Simulation summary

monoclinic chromium molybdenum boride (CrMoB$_8$) (C2/m, No. 12), under biaxial strain of +1% in the (010) plane
functional: DFT-PBEsol
maximum first-shell Mo–neighbour separation r$_{max}$: 2.306 Å
strain perpendicular to the (010) plane: -0.447 %

monoclinic ordered MoS$_{0.25}$Se$_{1.75}$ (Cm, No. 8), under biaxial strain of +1.6% in the (100) plane
functional: PBE+D3(BJ)
maximum first-shell Mo–neighbour separation r$_{max}$: 2.548 Å
strain perpendicular to the (100) plane: -0.638 %

orthorhombic ordered W$_{0.5}$Mo$_{0.5}$ (Cmme, No. 67), under biaxial strain of -1% in the (010) plane
functional: DFT-PBE
maximum first-shell Mo–neighbour separation r$_{max}$: 2.755 Å
strain perpendicular to the (010) plane: 0.899 %

monoclinic MoNbTi$_2$Zr$_4$Si$_8$ (Cm, No. 8), -0.8% [010] uniaxial strain
functional: DFT-PBE
maximum first-shell Mo–neighbour separation r$_{max}$: 2.796 Å
avg. transverse strain ε$_T$: 0.252 %

Mo3ReS8 (Imm2), +0.5% biaxial strain in the (010) plane
functional: PBE+D3(BJ)
maximum first-shell Mo–neighbour separation r$_{max}$: 2.441 Å
strain perpendicular to the (010) plane: -0.232 %

orthorhombic intermetallic ZrWMo (Imma, No. 74), under biaxial strain of -0.5% in the (001) plane
functional: DFT-PBEsol
maximum first-shell Mo–neighbour separation r$_{max}$: 2.671 Å
strain perpendicular to the (001) plane: 0.558 %

orthorhombic intermetallic WMoIrAg (Pmm2, No. 25), -0.8% [100] uniaxial strain
functional: DFT (LDA)
maximum first-shell Mo–neighbour separation r$_{max}$: 2.818 Å
avg. transverse strain ε$_T$: 0.211 %

MoWTe4 (C2/m), -1.5% uniaxial strain along [010]
functional: rVV10
maximum first-shell Mo–neighbour separation r$_{max}$: 2.772 Å